| formula | symmetry | case | theory | remark | result |
|---|---|---|---|---|---|
| layered hexagonal phase of AlN with a lanthanum cation fraction of 8.33%, constrained to stay flat | - | in-plane cell vectors of the wurtzite phase's (0001) plane scaled by +2% biaxial strain, one special quasi-random Al44La4N48 cell | r2SCAN+rVV10 | not checked against measurements | energy difference from the wurtzite film, E − E_film(wurtzite) 322.9 meV per formula unit |
| C40 MoSi2 | - | cobalt interstitial defect | hybrid DFT (HSE06) | a lower state may be missing; this method missed its lab check | highest thermodynamically stable charge state 0.00 e; lower end of the stable charge-state range -1 e |
| methylated a-SiO2 (SiOCH model) with 2.8 Si-CH3 and 1.4 OH per nm² | - | isopropoxodimethylaluminium adsorbed, in-plane cell area 1.45 nm² | transition-state theory on r2SCAN+rVV10 | not checked against measurements; one patch of a glass that a learned potential made; the slab may have a lower form | activation energy of non-dissociative desorption at 250 °C (Arrhenius) 1.31 eV; log10 of the attempt frequency for molecular desorption in s⁻¹ at 250 °C 22.0; log10 of the first-order rate constant for molecular desorption in s⁻¹ at 150 °C 6.4; log10 of the first-order rate constant for molecular desorption in s⁻¹ at 250 °C 9.4; log10 of the first-order rate constant for molecular desorption in s⁻¹ at 350 °C 11.4; log10 of the first-order rate constant for molecular desorption in s⁻¹ at 450 °C 12.9 |
| gaseous PH2(NHtBu) | - | name: (tert-butylamino)phosphine | ωB97X-D3(BJ) | - | ZPE 4.300 eV |
| elementary step cyclo[C(CH2CH3)(SiI2)CHCHCHCH]* → cyclo[C(CH2CH3)(SiI)CHCHCHCH]* + I* on the Ni/Si-terminated NiSi(111) surface | - | - | rev-vdW-DF2 | this method missed its lab check | activation energy (E_a) relative to the adsorbed reactant state 0.15 eV |
| Br2Mo | Cmce | - | rev-vdW-DF2 | not checked against measurements | heat of formation at 298 K from solid molybdenum and Br2 gas at 1 bar, with harmonic phonons -0.854 eV atom⁻¹ |
| amorphous Al2O3 film surface with an areal OH density of 7.2/nm² | - | reaction [C2F3O2]* + MoO2Cl2 → Cl* + [C2F3O2]MoO2Cl* at a full inhibitor layer of CF3COOH (bound by CF3COOH + OH* → C2O2F3* + H2O; 3.6 per nm²), in-plane cell area 1.11 nm², pressure of the gas 10 Pa | transition-state theory on ωB97M-V//r2SCAN+rVV10 | not checked against measurements; one patch of a glass that a learned potential made; the slab has a lower form; with estimated vibrations | log10 of the first-order rate constant for reaction of the adsorbed species, in s⁻¹, at 400 °C 2.6 |
| dissociative electron ionisation of an isolated SiFCl2 molecule into SiFCl⁺, atomic chlorine and 2 outgoing electrons | - | - | B2GP-PLYP-D3(BJ)//ωB97X-D3(BJ) | not checked against measurements | E_th (thermochemical, 0 K) 12.74 eV |
| BN | F-43m | boron-site ruthenium, in the q = +1 charge state | DFT (r2SCAN) | - | off-centre shift of ruthenium relative to the lattice site 0.00 Å |
| gas-phase ion-pair formation e⁻ + Mo(NtBu)Br → MoBr⁻ + NtBu⁺ (rearranged) + e⁻ | - | - | PBE0-D3(BJ)//ωB97X-D3(BJ) | not checked against measurements | E_th (thermochemical, 0 K) 9.10 eV |
| reaction Ru(cod)(CO)3(g) + 19/2 O2(g) → Ru(s) + 11 CO2(g) + 6 H2(g) | - | cod: 1,5-cyclooctadiene | ωB97M(2) with measured sublimation enthalpies | the same calculation in ωB97M-V missed its lab check | ΔH_298K for the reaction -39.80 eV |
| I + Ba system (two neutral atoms in free space) | - | b = 0 trajectory on the lowest electronic state found, as a function of relative translational energy | scalar-relativistic r2SCAN | not checked against measurements | apsis of the collision at 1 eV 2.278 Å; apsis of the collision at 3 eV 2.188 Å; apsis of the collision at 10 eV 1.989 Å; apsis of the collision at 30 eV 1.716 Å; apsis of the collision at 100 eV 1.352 Å; apsis of the collision at 300 eV 1.037 Å |
| monoclinic HfO2(010) between TiN(001) electrodes | - | added Y atom (bonded to 7 O at 2.10 to 2.67 Å and 1 N at 2.87 Å; 2.8 Å into the monoclinic HfO2(010) from the electrode's outer plane) at Y on Hf's site (2.8 Å into the monoclinic HfO2(010) from the electrode's outer plane) in a stack | r2SCAN ΔSCF | atoms' shifts narrowly missed their lab check; one small model of the interface; the stack has a lower, rebuilt form; the oxide's binding energies are probably too high | ΔBE (Y 3d, Fermi-referenced solid minus vacuum-referenced YF3 gas) -8.16 eV |
| clean Ge/Si(001)-(2×1) surface with three Ge layers on top | - | reaction AsH3(g) → AsH2* + H* (dissociative adsorption) at the two atoms of one dimer (bare Ge and bare Ge), in-plane supercell area 2.36 nm² | HSE06-D3(BJ)//r2SCAN+rVV10 | not checked against measurements | adsorption energy before reaction (negative if bound) -1.01 eV; ΔE_rxn from the separated reactants to the product -1.83 eV |
| wurtzite ZnO | P63mc | Co on Zn's site | hybrid DFT (HSE06) | - | minimum Co–O interatomic distance in charge state +1 1.86 Å; Co displacement from the ideal lattice site, charge state +1 0.02 Å |
| aqueous cleavage of the Si-O bond of Si(CH2Cl)(OH)2-OSiH3 (a cluster model of a low-k film or a silane's monolayer) by HF with H3O⁺ | - | 3 more waters included explicitly, 1 mol dm⁻³ etchant with its components already associated, proceeds associatively | r2SCAN-D4/SMD//B3LYP-D4 | this method missed its lab check | relative Gibbs energy of the pre-reactive complex (25 °C, separated reactants as zero) 19.2 kJ mol⁻¹; ΔG_TS1 vs. isolated reactants (Si–F bond making plus 3 H transfers, T = 25 °C) 64.7 kJ mol⁻¹; Gibbs energy change from the separated reactants to the first intermediate (adduct) at 25 °C 27.9 kJ mol⁻¹; G(INT2, adduct) − G(separated reactants) at 25 °C 46.3 kJ mol⁻¹; ΔG(separated reactants → H-transfer TS3) at 25 °C 46.1 kJ mol⁻¹; G_rel of the 3rd intermediate (adduct, T = 25 °C, zero at isolated reactants) 44.7 kJ mol⁻¹ |